## rhombohedral Co2AgCu(11-20) surface (space group R3m), 6.5 Å thin film
PBEsol results
density of states within about 0.2 eV of the Fermi level: 0.771 states/eV per atom
spin polarisation near the Fermi level: -62.51 %
largest spin moment on one atom: 1.885 μB

## rhombohedral Mg3In2O6 (space group R3m), lead substituting for indium (PbIn) (5-fold site), 1 out of 6
r2SCAN results
remark: doubtful: the cells may differ in a second way, such as a distortion that only some of them made, so their differences needn't come from the stated change
lattice constant a: 3.434 Å
lattice constant c: 41.81 Å
mean distance from the doped site to its 5 nearest neighbours: 2.188 Å